First-principles data

compound	symmetry	functional	remark	result
La₂CrO₆	I4̄2m	GGA-PBEsol	doubtful	effective mass of electrons 1.40 m0
D022 tantalum trialuminide	I4/mmm	r²SCAN	without LO-TO splitting	highest-frequency Γ mode without LO–TO splitting 369 1/cm